First-principles data

Si: the Si(001) surface with 4 Cl added and 2 Si removed, structure c6d978
functional: PBEsol
relative energy (starting structure = 0): 0.20 eV